orthorhombic CsNa2AuS2 in Pnnm was studied in r2SCAN+rVV10, where its density equals 4.13 g cm⁻³, its decomposition energy ΔEd (compound minus competing phases) equals 44 meV/atom and its cohesive energy equals 3.20 eV/atom.
Within r²SCAN, sodalite-type Cd4Al6O12Te is found to have a density of 4.27 g cm⁻³, a decomposition energy ΔEd (compound minus competing phases) of -15 meV/atom and a cohesive energy of 5.25 eV/atom.
Within r²SCAN, TaNbO2N2 in P21 is found to have a density of 8.64 g cm⁻³, a decomposition energy ΔEd (compound minus competing phases) of 0 meV/atom and a cohesive energy of 7.00 eV/atom.
Within r2SCAN+rVV10, orthorhombic Ca3Cu2O5 in Immm is found to have a density of 4.54 g cm⁻³, a decomposition energy ΔEd (compound minus competing phases) of 4 meV/atom and a cohesive energy of 5.22 eV/atom.
orthorhombic BaY2O4 in Pnma was studied in r²SCAN, where its density equals 5.77 g cm⁻³, its decomposition energy ΔEd (compound minus competing phases) equals -29 meV/atom and its cohesive energy equals 6.67 eV/atom.
Within r²SCAN, BaRu2Ge2 in Fddd is found to have a density of 7.44 g cm⁻³, a decomposition energy ΔEd (compound minus competing phases) of -124 meV/atom, a cohesive energy of 5.01 eV/atom and a DOS at the Fermi level of 0.27 per eV per atom.
Within r²SCAN, monoclinic Ga2Ti7O6 in C2/m is found to have a density of 5.34 g cm⁻³, a decomposition energy ΔEd (compound minus competing phases) of -12 meV/atom, a cohesive energy of 6.05 eV/atom and a DOS at the Fermi level of 0.33 per eV per atom.
Within r2SCAN+rVV10, tetragonal BaGaN in P4/nmm is found to have a density of 5.67 g cm⁻³, a decomposition energy ΔEd (compound minus competing phases) of 106 meV/atom, a cohesive energy of 3.99 eV/atom and a DOS at the Fermi level of 0.32 per eV per atom.
Within r²SCAN, Pd21Ge8 in I41/a is found to have a density of 10.76 g cm⁻³, a decomposition energy ΔEd (compound minus competing phases) of -3 meV/atom, a cohesive energy of 4.51 eV/atom and a DOS at the Fermi level of 0.28 per eV per atom. Measurements on it find a density of 10.92 g/cm³ (Pt8Al21 type).
SrAu2P4 in Fddd was studied in r²SCAN, where its density equals 6.44 g cm⁻³, its decomposition energy ΔEd (compound minus competing phases) equals 22 meV/atom and its cohesive energy equals 3.68 eV/atom.
Within GGA-PBEsol, monoclinic Nb5Se8 in C2/m is found to have a density of 6.97 g cm⁻³, a decomposition energy ΔEd (compound minus competing phases) of 19 meV/atom and a DOS at the Fermi level of 0.25 per eV per atom.
Within GGA-PBEsol, Sc5Si3 in P63/mcm is found to have a density of 3.36 g cm⁻³, a decomposition energy ΔEd (compound minus competing phases) of -81 meV/atom and a DOS at the Fermi level of 0.67 per eV per atom. As measured, Sc5Si3 (P63/mcm) has a density of 3.299 g/cm³ (X-ray).
Mg2RhGe in F-43m was studied in r²SCAN, where its density equals 5.95 g cm⁻³, its decomposition energy ΔEd (compound minus competing phases) equals 227 meV/atom, its cohesive energy equals 3.48 eV/atom and its DOS at the Fermi level equals 0.42 per eV per atom.
rhombohedral Mg2InCr3S8 in R-3m was studied in r²SCAN, where its density equals 3.46 g cm⁻³, its decomposition energy ΔEd (compound minus competing phases) equals 18 meV/atom and its cohesive energy equals 4.02 eV/atom.
NaNb6Se8 in P-3 was studied in r²SCAN, where its density equals 6.53 g cm⁻³, its decomposition energy ΔEd (compound minus competing phases) equals 11 meV/atom, its cohesive energy equals 5.03 eV/atom and its DOS at the Fermi level equals 0.16 per eV per atom.
triclinic InGa2AlO6 in P-1 was studied in r²SCAN, where its density equals 5.66 g cm⁻³, its decomposition energy ΔEd (compound minus competing phases) equals 42 meV/atom and its cohesive energy equals 5.14 eV/atom.